DFT results

1. (100) Au2 Ga1 La2 surface (space group P4/mbm), slab thickness = 15.7 Å: DFT (LDA) density of electronic states g(E) within roughly 0.2 eV on either side of the Fermi level 0.868 states/eV per atom
2. ErAg2In (space group Fm-3m), (110) surface, 7.3 Å film: DFT-r2SCAN density of electronic states g(E) within roughly 0.2 eV on either side of the Fermi level 1.124 states/eV per atom, spin polarization near E_F -54.17 %, maximum site-projected spin moment 2.782 μ_B
3. (110) Fe3 Ti2 Zr1 surface (space group P4/mmm), slab thickness = 8.4 Å: DFT (LDA) density of electronic states g(E) within roughly 0.2 eV on either side of the Fermi level 1.075 states/eV per atom, maximum site-projected spin moment 0.000 μ_B
4. (101) Nb1 Sb1 Si1 surface (space group P4/nmm), slab thickness = 13.3 Å: DFT-PBEsol density of electronic states g(E) within roughly 0.2 eV on either side of the Fermi level 0.587 states/eV per atom
5. CuSn4 (space group P4/nbm), (100) surface, 12.6 Å film: DFT-r2SCAN (remark: doubtful: the cells may differ in a second way, such as a distortion that only some of them made, so their differences needn't come from the stated change) density of electronic states g(E) within roughly 0.2 eV on either side of the Fermi level 0.399 states/eV per atom
6. Pd2AsSe (space group P21/c), (001) surface, 11.4 Å film: AM05 density of electronic states g(E) within roughly 0.2 eV on either side of the Fermi level 0.476 states/eV per atom
7. (010) Au1 Zn5 surface (space group P2_1/m), slab thickness = 16.0 Å: r²SCAN+D3(BJ) density of electronic states g(E) within roughly 0.2 eV on either side of the Fermi level 0.271 states/eV per atom
8. Ni6 Pd1 (space group R-3m): mBEEF density of electronic states g(E) within roughly 0.2 eV on either side of the Fermi level 1.065 states/eV per atom, spin polarization near E_F -71.69 %, maximum site-projected spin moment 0.840 μ_B
9. Ag2 Ca1 In1, (10-10)-oriented film, roughly 8 angstroms thick, using the ordered phase's crystallographic axes, outermost silver atoms replaced by cadmium: DFT-HSE06 density of electronic states g(E) within roughly 0.2 eV on either side of the Fermi level 0.383 states/eV per atom
10. Sc2NiAl, (110) film, about 9 Å thick, with Mg for the outermost Al: DFT-r2SCAN density of electronic states g(E) within roughly 0.2 eV on either side of the Fermi level 0.825 states/eV per atom
11. (110) Sc3 Se2 Te2 surface (space group C2/m), slab thickness = 11.1 Å: DFT-PBEsol density of electronic states g(E) within roughly 0.2 eV on either side of the Fermi level 0.299 states/eV per atom
12. (100) Ag2 Ge1 Si1 Sr1 surface (space group I4mm), slab thickness = 8.7 Å: DFT-HSE06 density of electronic states g(E) within roughly 0.2 eV on either side of the Fermi level 0.246 states/eV per atom
13. (010) Ag5 Bi1 Te6 surface (space group C2/m), slab thickness = 12.4 Å: DFT-HSE06 density of electronic states g(E) within roughly 0.2 eV on either side of the Fermi level 0.531 states/eV per atom
14. (100) Mo1 Si1 Ta1 surface (space group Pnma), slab thickness = 13.6 Å: BEEF-vdW density of electronic states g(E) within roughly 0.2 eV on either side of the Fermi level 0.736 states/eV per atom
15. Ba1 Cu1 Ge3, (100)-oriented film, roughly 9 angstroms thick, using the ordered phase's crystallographic axes, outermost copper atoms replaced by gold: DFT-r2SCAN (remark: doubtful) density of electronic states g(E) within roughly 0.2 eV on either side of the Fermi level 0.257 states/eV per atom
16. IrNiCuAl (space group F-43m), (110) surface, 6.2 Å film: HISS density of electronic states g(E) within roughly 0.2 eV on either side of the Fermi level 0.416 states/eV per atom